PtSe2 on PtTe2
functional: HSE06 with r2SCAN's spin-orbit shift
theoretical bandgap of PtTe2: 0.646 eV
theoretical bandgap of PtSe2: 1.74 eV